HSE06 hybrid DFT predicts that the Si-Si + O complex at a regular bond near the Si4O5N2/Si(001) interface (z = 0.1 Å into amorphous Si4O5N2, with z = 0 at interface 2) (remark: one site in one model; a lower state of another sort isn't counted; the defect moves or rebonds away from this site; not checked against measurements) has a reaction energy ΔE for passivation with a reservoir of O2 molecules (Fermi level in the middle of the silicon band gap, negative when exothermic) of -3.36 eV and a ΔEr of passivation by H2O releasing H2 (ΔEr < 0 exothermic), EF = midgap of Si of -0.74 eV.
RPBE//r2SCAN+rVV10 predicts that the reaction Sn(NMe2)4 → Sn(NMe2)3* + NMe2* (dissociative adsorption) on unpassivated Ge(100) p(2×2) surface with buckled dimers (periodic surface cell, 1.28 nm²) (remark: not checked against measurements) has a ΔE_rxn from the separated reactants to the product of -1.34 eV and a reaction energy at the most stable site found, from separated reactants to product of -1.53 eV.
DFT (PBEsol) gives the C adatom on the (111) surface of Co (space group Fm-3m) (unreconstructed, B step (close-packed, triangular microfacet), vicinal (332), terrace width 11.3 Å, 1 C per 7.3 Å of step, C at the step bonded to 1 terrace, 1 step-edge and 2 step-foot Co) (remark: not checked against measurements) an E − E(most stable terrace site) of -0.50 eV.
r2SCAN+rVV10 gives one S atom on suspended monolayer hexagonal BN with a tetravacancy of one N and its three bonded neighbours (remark: r2SCAN+rVV10 missed the one such barrier measured; bonds of the sheet break open; the top is no saddle, but the path's highest minimum; only between two bound sites, not for getting free; leaving the opening costs more) an activation barrier for migration from the landing site through the 2D layer of 0.00 eV and a permeation barrier from the most stable adsorption site of 0.03 eV.
optB88-vdW on rev-vdW-DF2 geometries gives an ordered monolayer of C6H6O (R-OH → RO* + ½ H2, R = phenyl) on adsorbate-free Ta(110) surface (remark: not checked against measurements; a small difference, which magnifies errors; at one density or more, a ring has leant over, and binds through its carbons) a reaction energy per additional molecule as coverage goes from 3.72 to 4.35 nm⁻² (negative if favourable) of -1.9 eV and a reaction energy per additional molecule as coverage goes from 4.35 to 5.21 nm⁻² (negative if favourable) of -1.4 eV.
RPBE gives diffusion of Cu along the Σ11 (332)[1-10] symmetric tilt GB in fcc Al (remark: the same calculation in r2SCAN missed its lab check; may depend on the cell's width) a minimum activation energy over directions, referenced to bulk diffusion of -0.62 eV and a Qgb − Qv + E_seg (minimum over directions, E_seg < 0 for segregation) of -0.99 eV.
ωB97M-V//ωB97X-D3(BJ) predicts that gaseous Mn(OH)(Me-amd) (name: (N,N'-dimethylacetamidinato)(hydroxo)manganese) (remark: not checked against measurements; spin-contaminated) has a vertical ionization potential of 7.64 eV, an adiabatic electron affinity Eea of 0.08 eV and an anion vertical electron detachment energy (VEDE) of 0.35 eV.
HSE06 hybrid DFT gives Mg on Si's site next to Sc on Si's site in 4H-SiC (space group P63mc) (4H polytype, charge 0, spin 3/2, on the hexagonal site of Si and the quasi-cubic site of Si, about Cs symmetry) (remark: the ground state is unsure) a total spin population on the C atoms of 2.73 electrons, a total spin population on the Mg atoms of 0.13 electrons, a total spin population on the Sc atoms of 0.07 electrons and a total spin population on the Si atoms of 0.07 electrons.
rev-vdW-DF2 gives the reaction Rh(C2H4)2(Cp)* + O* → Rh(C2H4)2* + cyclo[CH(O)CHCHCHCH]* on Rh(111) precovered with 10.2 O per nm² (1.57 nm² cell) (remark: this method missed its lab check on clean surfaces' barriers; only an estimate, as no saddle converged; it binds differently on the clean surface; the clean surface's cell may differ in width; the clean surface's value is doubtful) a difference in gas-referenced transition-state energy between the covered and clean surfaces (covered − clean) of 2.13 eV.
rev-vdW-DF2 gives TiF4* + SiI3* → TiF3* + SiFI3* on the Si/Ti-terminated C54-TiSi2(131) surface, Miller indices referred to axes a < b < c (remark: this method missed its lab check; only an estimate, as no saddle converged) an E_act vs. separately adsorbed reactants of 1.53 eV.
ωB97M-V/SMD//B3LYP-D4 with no outer waters predicts that [Ge(C7H4O3)(OH)4]2- (solvent: water) (octahedral, singlet, ligand bound by 1 carboxyl O and 1 phenolic O; ligand, in any protonation state: salicylate) has an IAO net charge q(Ge) of 1.66 e, an intrinsic atomic orbital charge on the salicylate ligand of -1.35 e, an IAO charge per coordinated OH group (avg.) of -0.58 e and a charge of the most positive hydrogen atom in the intrinsic atomic orbital basis of 0.380 e.
TASK predicts that near-interfacial V_O defect with one H atom added, a-La2O3 on a-SiO2 (z = 2.4 Å into amorphous La2O3, with z = 0 at interface 1) (remark: one site in one model; shallow levels aren't counted; the passivant doesn't stay bonded at the defect; includes a wider rearrangement of the stack; its depth differs with its charge) has a stable defect charge at EF − EV = 0, with EV that of a-La2O3 of 3 e and a charge state of lowest formation energy at the conduction band minimum of amorphous La2O3 of -1 e.
r2SCAN on HSE06 geometries gives a Ni atom occupying an Al lattice site (NiAl) in sapphire (Al2O3) (charge -1, spin 1, about C3 symmetry, nucleus: Al with 6 O at 1.86 to 1.98 Å, 3.49 Å from the atom with the most spin, mean of 3 alike) (remark: the isotropic part lacks core polarization) an isotropic hyperfine parameter a for ²⁷Al of 0.22 MHz and a ²⁷Al dipolar hyperfine coupling b (A∥ = a_iso + 2b) of 0.47 MHz.
r2SCAN meta-GGA predicts that Pd at an interstitial site (Pd(i)) in tantalum nitride (Ta5N6) (space group P6_3/mcm) (remark: not checked against measurements; the ideal crystal is unstable in this method) has a dissolution energy of Pd, referenced to bulk Pd of 4.05 eV.
PBEsol ΔSCF on r2SCAN+rVV10 geometries predicts that an N atom (in C4H12N2Zr; bonded to 2 C and Zr; accepting an H bond from O) of the adsorbed product of the step O-H* + O-Zr(NMe2)3* → (O)2Zr(NMe2)2* + HNMe2 (earlier: Zr(NMe2)4 binds at O-H and loses NMe2 as HNMe2) on hydroxyl-covered monoclinic ZrO2(-111) with a bridging OH density of 4.5 × 10¹⁴ cm⁻² (coverage 0.75 × 10¹⁴ cm⁻²) (remark: not checked against measurements; the product may have lower forms) has a N 1s CLS (reference: N coordinated to 2 C and 1 Zr in a free Zr(NMe2)4 molecule) of -0.49 eV.
HSE06 on r2SCAN geometries gives an O atom (bonded to 2 In and 1 Ga; 2.90 Å from the defect) at interstitial H (charge +1; as a hydroxyl; nearest metals Ga at 2.4 Å, In at 2.6 Å, In at 2.7 Å, In at 2.9 Å and In at 3.1 Å) in amorphous In-Ga oxide (In:Ga = 3:1) (remark: such values missed their lab check; a learned potential made the glass) a nuclear quadrupole coupling constant C_Q of ¹⁷O of 5.11 MHz.